Computed values

We ran transition-state theory on ωB97M-V//r2SCAN+rVV10 on the reaction N-[C3H7Cl2Si]* + Hf(NMe2)4 → N-Hf(NMe2)3* + [C3H7Cl2Si]NMe2 (Hf(NMe2)4 = tetrakis(dimethylamido)hafnium) at a full inhibitor layer of trichloro(propyl)silane (bound by Si(nPr)Cl3 + H* → SiC3H7Cl2* + HCl; 2.6 per nm²), less one molecule per cell, on amorphous Si3N4, surface groups: 4.3 NH2/nm² + 4.3 NH/nm² (1.16 nm² slab cell, gas phase at 10 Pa) (remark: not checked against measurements; a higher saddle may lie on the way; from a constrained structure, not a true saddle; its edge-sharing tetrahedra may be unusually reactive; one patch of a glass that a learned potential made; the separated products may be too high; the slab has a lower form; with estimated vibrations) and found that its lg(r_net / s⁻¹) per site, competing pathways excluded, T = 150 °C is -28.1, its lg(r_net / s⁻¹) per site, competing pathways excluded, T = 250 °C is -24.1 and its lg(r_net / s⁻¹) per site, competing pathways excluded, T = 350 °C is -21.3.
We ran GGA-PBEsol on a pseudomorphic Au overlayer on Ag(110) (remark: the same calculation in r2SCAN+rVV10 missed its lab check on wetting) and found that its energy per atom to add ML 1, referenced to strain-free bulk metal (negative if wetting) is -0.08 eV, its ΔE per atom for adding monolayer 2 from unstrained bulk metal is -0.01 eV, its ΔE per atom for adding monolayer 3 from unstrained bulk metal is 0.02 eV, its excess surface energy of the monolayer-covered substrate over the bare substrate, bulk-metal reference is -0.11 J/m^2, its average energy per atom to desorb the whole first monolayer as free atoms is 3.81 eV and its energy per atom to bury the first monolayer beneath the top substrate layer is -0.09 eV.
When the reaction RuCp2* → Ru(cyclo[CCHCHCHCH])(Cp)* + H* on Ru/Si-terminated CsCl-type RuSi(110) is calculated with rev-vdW-DF2 (remark: the barrier may be too low, as DFT didn't follow the whole path), the length of the breaking C-H bond in the transition state is 1.57 Å, the abs(ν_imag) at the TS, rigid slab is 532 1/cm, the Bader charge on the adsorbate in the transition state (net) is 0.21 e and the ZPE difference between transition state and initial state is -0.13 eV.
When [Cu(NO3)(H2O)5]⁺(aq) (octahedral, doublet, ligand bound by 1 O; ligand, in any protonation state: nitrate) is calculated with ωB97M-V/SMD//B3LYP-D4 with no outer waters, the partial charge on Cu from IAO population analysis is 1.46 e, the IAO fragment charge of the NO3 ligand is -0.81 e, the ⟨q_IAO⟩ of the H₂O ligands is 0.07 e, the maximum hydrogen IAO charge is 0.442 e and the Cu spin population is 0.80.
We ran rev-vdW-DF2 on the band of the O-H stretch of hydrogen-bonded OH bonded to two Al (the 2nd highest in wavenumber of 3 such; 3 modes per cell) at the reacting site after the step O-H* + MoF6 → O-MoF5* + HF on hydroxylated (0001) surface of α-Al2O3 at a bridging OH coverage of 15.3 nm⁻² (cell area 1.4 nm²) (remark: such values missed their lab check in r2SCAN+rVV10; the product may have lower forms) and found that its intensity-weighted band centre (harmonic) is 3626 1/cm.
We ran transition-state theory on rev-vdW-DF2//r2SCAN+rVV10 (no better than guessing on published processes) on the initial uptake of methoxo(methyl)bis(methylcyclopentadienyl)hafnium after the inhibitor butanethiol (100 Pa; a layer with a one-molecule gap in each cell wherever it stays) on bare Cu(111) vs. a-HfO2 (6.7 OH/nm²) (precursor gas at 10 Pa) (remark: this method missed its lab check on sticking probabilities; first steps on ideal surfaces, not a film's selectivity; one patch of a glass that a learned potential made; this approach missed its lab check on selectivity; uptake on Cu(111) is rough; uptake on HfO2 may be too low) and found that its log10 of the uptake rate ratio of Cu(111) to HfO2 at 150 °C is -31.4 and its log10 of the uptake rate ratio of Cu(111) to HfO2 at 250 °C is -25.8.
We ran LAK on r2SCAN geometries on P-doped 4H-SiC (P6₃mc, 1.3×10²¹ cm⁻³, 2.78% of Si sites substituted) (periodic neutral impurity centers of 3m symmetry, pseudo-cubic site with a first shell of 4 C, pristine r2SCAN lattice vectors, non-SOC calculation) (remark: the same calculation in HSE06 missed its lab check; another form is close in energy, and other methods may prefer it) and found that its electron conductivity effective mass is 0.463 m_e and its unscreened Drude plasma energy is 2.00 eV.
We ran B2GP-PLYP-D3(BJ)//ωB97X-D3(BJ) on the RhF3⁻ + F dissociation channel of electron attachment to an isolated RhF4 molecule (remark: not checked against measurements; a ground state's spin is unsure) and found that its thermochemical threshold Eth(0 K) is -0.81 eV.
We ran binary-encounter-Bethe (BEB) theory on Hartree-Fock orbitals with an ωB97M-V threshold on gaseous AlH2Me (name: dihydrido(methyl)aluminium) (remark: not checked against measurements) and found that its total electron-impact ionization cross section at 100 eV is 6.63 Å², its total electron-impact ionization cross section at 200 eV is 4.95 Å², its total electron-impact ionization cross section at 500 eV is 2.77 Å² and its total electron-impact ionization cross section at 1000 eV is 1.65 Å².
We ran CCSD(T)//ωB97X-D3(BJ) on the dissociative (e,2e) reaction of gas-phase SiHFCl2 leading to neutral SiFCl2 and the H⁺ ion (remark: not checked against measurements) and found that its thermochemical threshold Eth(0 K) is 17.65 eV.
When the gas-phase dissociative electron attachment e⁻ + SbFBr → SbBr⁻ + F is calculated with CCSD(T)//ωB97X-D3(BJ) (remark: not checked against measurements), the thermochemical threshold Eth(0 K) is 2.72 eV.
When gas-phase SiH⁺ production via e⁻ + SiH(NSi2H6) → SiH⁺ + NSi2H6 + 2e⁻ is calculated with PBE0-D3(BJ)//ωB97X-D3(BJ) (remark: not checked against measurements), the thermochemical threshold Eth(0 K) is 12.58 eV.
We ran ωB97X-D3(BJ) on the entrance-channel complex of the gas-phase RhCl(PF3)2 + CH3OH → Rh(CH3O)(PF3)2 + HCl protolysis (singlet spin state) and found that its distance between the H and Cl atoms that become bonded in the reaction is 2.36 Å and its H-Cl MBO (bond formed on reaction) is 0.08.
When a Ru_In center in In3AlAs4 (space group P-43m) (alloy with an ordered atomic arrangement) is calculated with HSE (remark: a lower state may be missing), the zero-phonon transition energy for hole capture by the q = 0 defect is 0.59 eV, the reorganization energy for hole capture by the q = 0 defect is 0.23 eV, the mean energy of the phonons coupled to hole capture by a centre of charge 0 is 23 meV, the Huang–Rhys factor (lower bound) for hole capture in the 0 charge state is 10.0, the classical energy barrier for hole capture by multiphonon emission at charge 0 is 0.14 eV and the emission maximum assuming radiative hole capture by a center of charge 0 is 0.36 eV.
We ran rev-vdW-DF2 on the reaction 3 MoCl4(g) + 7/2 SiH2I2(g) → Mo3Si(s) + 5/2 SiCl2(g) + 7 HCl(g) + 7 I(g) (remark: this method missed its lab check, putting depositions too far uphill) and found that its reaction energy (electronic) is 12.02 eV, its ΔG_rxn (200 °C, each gas at 1 bar) is 6.69 eV, its ΔG_rxn (300 °C, each gas at 1 bar) is 5.61 eV and its ΔG_rxn (400 °C, each gas at 1 bar) is 4.53 eV.
When Nb5Sb4 (space group I4/m) (relaxed using the r2SCAN functional) is calculated with GGA-PBEsol, the specific Sharvin conductance, (001) plane is 0.348 ×10¹⁵ S/m², the specific Sharvin conductance, (100) plane is 0.297 ×10¹⁵ S/m², the specific Sharvin conductance, (110) plane is 0.269 ×10¹⁵ S/m², the specific Sharvin conductance, (101) plane is 0.343 ×10¹⁵ S/m² and the specific Sharvin conductance, (111) plane is 0.339 ×10¹⁵ S/m².
We ran harmonic transition-state theory on rev-vdW-DF2 on the reaction BF3* → BF2* + F* on Mo(110) (remark: this method missed its lab check on barriers) and found that its log10 of the forward rate constant in s⁻¹ at 200 °C is 9.2, its log10 of the forward rate constant in s⁻¹ at 300 °C is 9.9, its log10 of the forward rate constant in s⁻¹ at 400 °C is 10.3, its 300 °C reverse rate constant per site at unit coverages, log10(k/s⁻¹) is 9.5 and its log10 of the reaction probability per gas-surface collision at 300 °C is -1.0.
We ran LDA + Kubo-Greenwood on PBEsol geometries on randomly distributed substitutional V on Si sites in VSi2 (space group P6222) (concentration 5% on the silicon sublattice, 3.2 per 100 sites overall, frozen ions, orientationally averaged) (remark: not checked against measurements; may be somewhat high, as the method gives the perfect crystal a resistivity too; the host has few or slow carriers, so it may be off severalfold) and found that its electrical resistivity in the T → 0 limit is 124 micro-ohm cm and its residual resistivity per unit defect concentration is 39 μΩ cm per % of sites.
When Hf0.5Zr0.5O2 in the tetragonal P42/nmc structure with Ta replacing 6.25% of the cations and N replacing 3.12% of the anions (no applied stress, one SQS realization with cell contents Hf15Zr15Ta2O62N2) is calculated with r²SCAN (remark: not checked against measurements; the tetragonal cell has distorted in this method), the shortest axis of the pseudocubic unit cell is 5.073 Å, the intermediate pseudocubic lattice constant is 5.100 Å and the long-axis lattice parameter of the pseudocubic cell is 5.239 Å.
We ran RPBE ΔSCF on r2SCAN+rVV10 geometries on a surface Ru atom (bonded to O and 9 Ru, and to C and F of the adsorbate; 1.0 Å below the adsorbate-free surface's top heavy atom) beside reacted CF2 (split into CF (on Ru) and F (on Ru)) on O(2×2)/Ru(0001) surface with hcp-site O at 1/4 ML coverage (surface concentration Γ = 0.99 nm⁻²) (remark: its lab check passed, but had no case like this; other products may be lower) and found that its Ru 3d5/2 BE (vs. EF, one-point calibration to experiment) is 280.29 eV and its Ru 3d5/2 binding energy shift relative to the substrate peak is 0.30 eV.
We ran CCSD(T)//ωB97X-D3(BJ) on the dipolar dissociation (DD) channel e⁻ + InFCl2 → Cl⁻ + [InFCl]⁺ + e⁻ (gas phase) (remark: not checked against measurements) and found that its thermochemical threshold Eth(0 K) is 8.65 eV.
We ran r2SCAN ΔSCF on r2SCAN+rVV10 geometries on a surface Cu atom (bonded to 9 Cu, and to Cl of the adsorbate; 0.1 Å above the adsorbate-free surface's top heavy atom; one of 2 alike) beside intact adsorbed MoO2Cl2 on adsorbate-free Cu (111) facet (surface concentration Γ = 1.14 nm⁻²) (remark: its lab check passed, but had no case like this; partly dissociated, with a bond stretched by over 18%; at best metastable, as a reacted form is lower) and found that its Cu 2p3/2 BE (vs. EF, one-point calibration to experiment) is 932.55 eV, its Cu 2p3/2 binding energy shift relative to the substrate peak is -0.25 eV, its initial-state contribution to the Cu 2p3/2 core-level shift relative to the substrate peak is -0.38 eV and its Cu 2p3/2 final-state shift vs. the substrate line is 0.13 eV.
When gaseous TeMe2 (name: dimethyltellurium) is calculated with binary-encounter-Bethe (BEB) theory on Hartree-Fock orbitals with an ωB97M-V threshold (remark: not checked against measurements), the electron-impact ionisation rate coefficient for Maxwellian electrons at kT = 2 eV is 9.6e-16 m³/s, the electron-impact ionisation rate coefficient for Maxwellian electrons at kT = 3 eV is 5.2e-15 m³/s, the electron-impact ionisation rate coefficient for Maxwellian electrons at kT = 5 eV is 2.5e-14 m³/s and the electron-impact ionisation rate coefficient for Maxwellian electrons at kT = 10 eV is 1e-13 m³/s.
We ran PBE0-D3(BJ) on gaseous [ZnMe(SMe)]2 and found that its Zn-C bond distance, center to ligand is 1.944 Å, its Zn-S bond distance, center to ligand is 2.349 Å, its central Zn atomic charge from intrinsic atomic orbitals is 1.22 e, its net atomic charge of the central zinc atom by Bader partitioning is 0.87 e and its distance between the two central atoms is 3.007 Å.
We ran rev-vdW-DF2 on the surface reaction SiF* + H* → HF* + Si* on the Rh(211) surface and found that its length of the breaking F-Si bond in the transition state is 2.06 Å, its F···H distance in the TS geometry (bond making) is 1.04 Å, its abs(ν_imag) at the TS, rigid slab is 201 1/cm, its Bader charge on the adsorbate in the transition state (net) is 0.83 e and its ZPE difference between transition state and initial state is -0.01 eV.
We ran CCSD(T)//ωB97X-D3(BJ) on gas-phase negative ion formation via e⁻ + OsF3 → OsF2 + F⁻ (remark: not checked against measurements) and found that its thermochemical threshold Eth(0 K) is 0.35 eV.
We ran r2SCAN+rVV10 on a freestanding (011)-oriented Hf0.5Zr0.5O2 thin film 8 cation layers thick, cut from the ferroelectric orthorhombic Pca2_1 phase (polar axis c, Hf and Zr in alternate planes, with 1 × (3 O replaced by 2 N) on each face per 37 Å² cell) (remark: not checked against measurements) and found that its mean cation–O bond length for 2-coordinate O on the positively polarized surface is 2.02 Å, its mean QTAIM charge of O with 2 nearest-neighbour cations at the polarisation's positive face is -1.32 e, its mean cation–O bond length for 3-coordinate O on the positively polarized surface is 2.12 Å and its mean QTAIM charge of O with 3 nearest-neighbour cations at the polarisation's positive face is -1.32 e.
We ran PBEsol (partly with r2SCAN force constants) + T-matrix and Boltzmann transport on an As_O center in alpha-Ga2O3 (-1 charge state, 1 × 10²⁰ defects per cm³, excluding phonon scattering by free carriers) (remark: the same calculation in r2SCAN missed its lab check on dopants that give free carriers) and found that its mean phonon-defect scattering rate τ⁻¹ at 1.5 THz from the mass perturbation VM alone is 0.20 ns⁻¹, its mean phonon-defect scattering rate τ⁻¹ at 2 THz from the mass perturbation VM alone is 0.71 ns⁻¹, its mean phonon-defect scattering rate τ⁻¹ at 3 THz from the mass perturbation VM alone is 5.1 ns⁻¹, its mean phonon-defect scattering rate τ⁻¹ at 4 THz from the mass perturbation VM alone is 11 ns⁻¹, its mean phonon-defect scattering rate τ⁻¹ at 6 THz from the mass perturbation VM alone is 15 ns⁻¹ and its mean phonon-defect scattering rate τ⁻¹ at 8 THz from the mass perturbation VM alone is 20 ns⁻¹.
When an inhibitor layer of 1-hexyne (bound by BuCCH → C6H9* + ½ H2) on bare W(110) (1.48 nm² cell) is calculated with optB88-vdW//r2SCAN+rVV10 (remark: r2SCAN+rVV10 missed its lab check on layers' densities and losses; the full layer's count is a toss-up), the reaction energy per additional molecule on increasing the coverage from 4.7 to 5.4 nm⁻² is -2.49 eV and the reaction energy per additional molecule on increasing the coverage from 5.4 to 6.1 nm⁻² is -1.95 eV.
When CH2C* on Al-terminated θ-CuAl2(001) is calculated with rev-vdW-DF2, the d(C_ads–Al_surf), shortest is 1.98 Å, the length of the C–C bond in the adsorbed state is 1.40 Å and the carbon–hydrogen bond length in the adsorbate is 1.10 Å.
We ran r2SCAN-D4/SMD//B3LYP-D4 with no outer waters on the aqueous half-reaction [PtCl(OH)3(H2O)2] + 2 H⁺ + 2 e⁻ ⇌ [PtCl(OH)(H2O)2] + 2 H2O (remark: the same calculation in ωB97M-V/SMD missed its lab check; the method's mean absolute error on like measurements is 0.26 V) and found that its standard reduction potential vs. SHE is 0.82 V.
When the reaction SiF2* → SiF* + F* on Si-terminated tetragonal MoSi2(112) is calculated with r2SCAN+rVV10//rev-vdW-DF2 (remark: the same calculation in rev-vdW-DF2 missed its lab check; the surface itself rearranges), the activation energy from the adsorbed reactant is 0.65 eV and the transition-state energy relative to the gas-phase reactant is -1.58 eV.